DFT results

HSE06 on r²SCAN geometries gives a Ga atom (bonded to 4 O; 3.08 Å from the defect) at an O vacancy (charge +2; the missing O was bonded to 2 In and 1 Zn; nearest metals Zn at 2.0 Å, In at 2.0 Å, In at 2.6 Å, Ga at 3.1 Å and Ga at 3.2 Å) in amorphous InGaZnO4 (cooled at 270 K/ps) (remark: such values missed their lab check; a learned potential made the glass) a quadrupole interaction constant C_Q of the ⁷¹Ga nucleus of 17.9 MHz. r²SCAN-D4//ωB97X-D3(BJ) predicts that the gas-phase dissociative ionization e⁻ + GeH(OMe)2 → GeH(OMe) + OCH3⁺ (rearranged) + 2 e⁻ (remark: not checked against measurements) has a minimum energy thermochemically required for the reaction at 0 K of 9.60 eV. PBE0-D3(BJ)//ωB97X-D3(BJ) predicts that the gas-phase dissociative ionization e⁻ + ZnMe(O2CH) → Zn(O2CH) + CH3⁺ + 2 e⁻ (remark: not checked against measurements) has a minimum energy thermochemically required for the reaction at 0 K of 13.02 eV. r2SCAN gives a freestanding 0.57 nm thick membrane with (001) surface orientation, made of TaP (I4$_{1}$md, No. 109) (asymmetric slab of 4 atomic layers, Ta-terminated top surface) (remark: not checked against measurements; magnetic here, unlike the bulk, perhaps spuriously) an energy per atom relative to the bulk crystal at 0 K of 0.898 eV/atom and an excess energy normalized by the nominal surface area at 0 K of 2.60 J/m². r2SCAN predicts that zinc-blende-type AlN alloyed with Zn and Zr at cation fractions of 12.5% and 12.5%, respectively (stress-free, Al$_{36}$Zn$_{6}$Zr$_{6}$N$_{48}$ SQS supercell, one configuration) (remark: not checked against measurements) has a lattice parameter a of 4.475 Å. r²SCAN+rVV10//rev-vdW-DF2 gives P2/C54-TiSi$_{2}$(111) (Si-terminated) (remark: the same calculation in rev-vdW-DF2 missed its lab check; some starts fell apart, so it may be short-lived) a formation energy ΔE$_{f}$ with respect to gaseous PH$_{3}$ and H$_{2}$ of -1.30 eV. ωB97M-V//ωB97X-D3(BJ) gives gas-phase elimination of an atomic chlorine anion from AlClI⁻ to leave AlI (remark: not checked against measurements) an energy of dissociation at 0 K of 1.97 eV. PBEsol ΔSCF on r²SCAN+rVV10 geometries gives a Cl atom (bonded to 3 Mo of the surface) of adsorbed atomic Cl on Mo(110) with one threefold-site O atom per two top-layer Mo atoms (2×1 periodicity) (at a coverage of 0.89/nm²) (remark: not checked against measurements) a Cl 2p3/2 binding energy shift relative to Cl bonded to H in gas-phase HCl (work function of the adsorbate-free surface added) of -3.23 eV. r2SCAN gives the Si-vacancy pair (Si$_{\mathrm{Al}}$–V$_{\mathrm{Al}}$) in α-Al$_{2}$O$_{3}$ (R-3c, No. 167) (ground-state configuration in each charge state) (remark: the supercell may bias an open shell's anisotropy; not checked against measurements) an algebraically smallest eigenvalue of P$_{ij}$, the elastic dipole tensor, in the 0 charge state (positive if the crystal expands) of -4.9 eV, an intermediate eigenvalue of the elastic dipole tensor in charge state 0 (positive for lattice expansion) of -4.9 eV and a maximum eigenvalue of the elastic dipole tensor P$_{ij}$ for q = 0 (positive = expansive) of 3.8 eV. r2SCAN gives an Na atom dissolved interstitially in amorphous Si$_{3}$N$_{4}$ (+1 charge state, average over supercells) (remark: not checked against measurements; a learned potential made the glass; the guest binds to a flaw of the glass in some cells; a lower path may be missing) a migration barrier over 10 Å from the lowest-energy site of 3.36 eV. r²SCAN+rVV10 gives the reaction Si-H* + hexyne → Si-(hexyne·H)* (hexyne = 3-hexyne) on H-capped silicon (100)-(2×1) surface, one H on each atom of the dimers (lateral cell area: 1.18 nm²) (remark: an unconfirmed saddle) a lower bound on the magnitude of the imaginary vibrational frequency at the transition state of 42 cm^-1 and a ΔZPE‡ relative to the separated reactants of -0.06 eV. r²SCAN-D4//ωB97X-D3(BJ) predicts that dissociative electron ionisation of an isolated FeO molecule into Fe⁺, neutral O and 2 outgoing electrons (remark: not checked against measurements; the double hybrid and the other functionals disagree; a ground state's spin is unsure) has a minimum energy thermochemically required for the reaction at 0 K of 12.68 eV. LAK on r²SCAN geometries predicts that an O atom (bonded to 1 In, 1 Ga and 2 Zn; 2.62 Å from the defect) at interstitial H (charge -1; as a hydroxyl; nearest metals Zn at 2.3 Å, In at 2.6 Å, Ga at 2.7 Å, In at 2.8 Å and Ga at 2.8 Å) in amorphous oxide with a metal composition of In:Ga:Zn = 1:1:4 (remark: such values missed their lab check; a learned potential made the glass; it may ionize in a larger cell; metals trap two of the electrons, and in HSE06 such forms are almost never as stable as charge +1) has a nuclear quadrupole coupling constant C_Q of ¹⁷O of 2.15 MHz. r²SCAN+rVV10 predicts that trimethylindium adsorbed on a full inhibitor layer of (dimethylamino)trimethylsilane (bound by SiMe3(NMe2) + H* → SiC3H9* + C2H7N; 2.8 per nm²), less one molecule per cell, on amorphous SiO$_{2}$ surface bearing 4.1 OH groups per nm² (lateral cell area: 1.45 nm²) (remark: one patch of a glass that a learned potential made; the slab has a lower form) has a nearest-neighbour distance from the molecule's In to surface O of 2.49 Å, a vertical distance of the precursor's In above the undisturbed layer's highest heavy atom of 0.2 Å and a sum of the Bader net atomic charges over the adsorbed molecule of -0.01 e. r²SCAN+rVV10 gives the reaction OH* + MeSO3H → O3SMe* + H2O (surface group's replacement) on monoclinic HfO$_{2}$(-111) ALD starting surface with 2.3 terminal hydroxyls and 2.3 bridging hydroxyls (OH) per nm² (1.31 nm² slab cell) (remark: not checked against measurements; a more strongly bound state lies off this path) a ΔE$_{ads}$ before reaction (negative if bound) of -0.95 eV. r²SCAN+rVV10 predicts that H2 adsorbed on amorphous Si3N4 with 4.3 NH2 and 4.3 NH per nm², carrying the product of Mo(PhEt)2 → Mo(PhEt)* + PhEt (1.16 nm² cell) (remark: not checked against measurements; one patch of a glass that a learned potential made; the precursor's own reaction is doubtful; the slab has a lower form) has an adsorption energy of the intact molecule, negative when bound of -0.12 eV.